Calculated properties

dialuminum trisulfide in No. 109 by DFT (r2SCAN) -> C13 14.25 GPa, C33 59.75 GPa, C44 24.16 GPa, ν (Hill average) 0.236, aggregate compressional wave velocity V_P 5.565 km/s, transverse wave speed c_T in a polycrystalline solid 3.269 km/s
Sr2SH2 in No. 164 by DFT (PBEsol) -> C13 29.25 GPa, C33 82.02 GPa, C44 31.93 GPa, median photon energy hν for optical transitions 6.357 eV, ν (Hill average) 0.238, aggregate compressional wave velocity V_P 4.941 km/s
MgCd2ZnS4 in No. 111 by DFT (r2SCAN) -> C13 56.81 GPa, C33 80.65 GPa, C44 31.45 GPa, ν (Hill average) 0.350, aggregate compressional wave velocity V_P 4.847 km/s, transverse wave speed c_T in a polycrystalline solid 2.325 km/s
MgLi2SiS4 in No. 121 by DFT (PBEsol) -> C13 35.12 GPa, C33 53.68 GPa, C44 22.19 GPa, median photon energy hν for optical transitions 7.005 eV, ν (Hill average) 0.322, aggregate compressional wave velocity V_P 5.875 km/s